Task: estimate the DFT (r2SCAN) result for La2IrGe2 (space group C2/m).
Answer: elastic modulus c46 9.9 GPa

Task: estimate the r²SCAN+rVV10 result for triclinic C20H20S2 (space group P-1, triclinic).
Answer: elastic modulus c45 5.9 GPa, elastic modulus c46 -4.7 GPa and elastic modulus c56 -5.2 GPa

Task: estimate the DFT (r2SCAN) result for rhombohedral Y-Hf-Zn compound YHf2Zn9 (space group R-3m, rhombohedral).
Answer: elastic modulus c11 184 GPa, elastic modulus c12 66.2 GPa, elastic modulus c13 70.7 GPa, elastic modulus c33 181 GPa, elastic modulus c44 66.9 GPa and elastic modulus c14 -3.0 GPa

Q: What does DFT (r2SCAN) give for orthorhombic La-Ru-Ga compound LaRuGa4 (space group Pmma, orthorhombic)?
A: The elastic modulus c11 is 143 GPa, the elastic modulus c12 is 76.0 GPa, the elastic modulus c13 is 61.1 GPa, the elastic modulus c22 is 159 GPa, the elastic modulus c23 is 65.0 GPa and the elastic modulus c33 is 145 GPa.

Task: estimate the DFT (r2SCAN) result for monoclinic Y-Ir-Sn compound Y3IrSn3 (space group C2/m, monoclinic).
Answer: elastic modulus c46 3.4 GPa

Q: What does DFT (r2SCAN) give for orthorhombic CaGd2O4 (calcium gadolinium oxide) (space group Pnma, orthorhombic)?
A: The elastic modulus c11 is 109 GPa, the elastic modulus c12 is 81.6 GPa, the elastic modulus c13 is 38.5 GPa, the elastic modulus c22 is 262 GPa, the elastic modulus c23 is 83.4 GPa and the elastic modulus c33 is 193 GPa.

Task: estimate the DFT (r2SCAN) result for monoclinic Ni-Cu-Zn compound NiCu8Zn3 (space group Pm, monoclinic).
Answer: elastic modulus c44 26.9 GPa, elastic modulus c55 87.9 GPa, elastic modulus c66 90.4 GPa, elastic modulus c15 0.7 GPa, elastic modulus c25 0.1 GPa and elastic modulus c35 0.8 GPa

Task: estimate the DFT (r2SCAN) result for Cs2H2SiP4O14 (space group P-1).
Answer: elastic modulus c24 -3.1 GPa, elastic modulus c25 -2.6 GPa, elastic modulus c26 -8.1 GPa, elastic modulus c34 -8.1 GPa, elastic modulus c35 -3.0 GPa and elastic modulus c36 3.9 GPa

Q: What does DFT (r2SCAN) give for monoclinic silver pyrosilicate (space group P2/c, monoclinic)?
A: The elastic modulus c44 is 11.9 GPa, the elastic modulus c55 is 28.5 GPa, the elastic modulus c66 is 11.2 GPa, the elastic modulus c15 is -2.1 GPa, the elastic modulus c25 is -3.9 GPa and the elastic modulus c35 is -9.2 GPa.

Q: What does DFT (r2SCAN) give for triclinic Sr2MoO5 (strontium molybdenum oxide) (space group P1, triclinic)?
A: The elastic modulus c24 is -0.1 GPa, the elastic modulus c25 is 0.7 GPa, the elastic modulus c26 is 1.4 GPa, the elastic modulus c34 is 0.1 GPa, the elastic modulus c35 is 0.0 GPa and the elastic modulus c36 is -2.0 GPa.

Q: What does r²SCAN+rVV10 give for C12H19N3O2 (space group P-1)?
A: The elastic modulus c24 is 0.4 GPa, the elastic modulus c25 is -1.2 GPa, the elastic modulus c26 is -1.5 GPa, the elastic modulus c34 is 6.1 GPa, the elastic modulus c35 is -5.3 GPa and the elastic modulus c36 is -1.3 GPa.

Task: estimate the DFT (r2SCAN) result for cubic Zr-Fe-Ni compound ZrFe4Ni (space group F-43m, cubic).
Answer: elastic modulus c11 237 GPa, elastic modulus c12 119 GPa and elastic modulus c44 87.2 GPa

Q: What does DFT (r2SCAN) give for triclinic Na4PuO4(OH)3·2H2O (space group P-1, triclinic)?
A: The elastic modulus c45 is 0.4 GPa, the elastic modulus c46 is 0.2 GPa and the elastic modulus c56 is -3.4 GPa.

Q: What does r²SCAN+rVV10 give for triclinic C11H17NO3 (space group P1, triclinic)?
A: The elastic modulus c45 is -4.1 GPa, the elastic modulus c46 is -0.1 GPa and the elastic modulus c56 is -3.1 GPa.

Q: What does r²SCAN+rVV10 give for monoclinic C2H4AgN5O5 (space group Cc, monoclinic)?
A: The elastic modulus c11 is 84.6 GPa, the elastic modulus c12 is 33.0 GPa, the elastic modulus c13 is 8.9 GPa, the elastic modulus c22 is 31.1 GPa, the elastic modulus c23 is 18.1 GPa and the elastic modulus c33 is 34.1 GPa.

Q: What does r²SCAN+rVV10 give for orthorhombic C4H3N3O4Zn (space group Pca21, orthorhombic)?
A: The elastic modulus c11 is 25.2 GPa, the elastic modulus c12 is 11.6 GPa, the elastic modulus c13 is 15.5 GPa, the elastic modulus c22 is 25.7 GPa, the elastic modulus c23 is 18.9 GPa and the elastic modulus c33 is 50.3 GPa.